formula, functional, GB resistance-area product (RA) [fΩ m²]
(10-11) ruthenium grain boundary containing an interstitial oxygen impurity in cavity 1, "r2SCAN (our DFT code, on a learned potential's structure, mesh ang: 28, transmission mesh ang: 130)", 0.809
a (21-30) grain boundary in Ru with C in hole 2, "LDA (CP2K, on a learned potential's structure, grid ry: 600, mesh ang: 28, transmission mesh ang: 130)", 0.697
Cu Σ7(123) GB with C substituted at its most crowded site, "r2SCAN (CP2K, on a learned potential's structure, mesh ang: 28, transmission mesh ang: 130)", 0.519
Σ5(210) Cu GB with O_Cu at the loose site and a vacancy V_Cu at the tight site, "r2SCAN (our DFT code, on a learned potential's structure, cutoff ev: 550, lead ang: 28, mesh ang: 36, transmission mesh ang: 130)", 1.257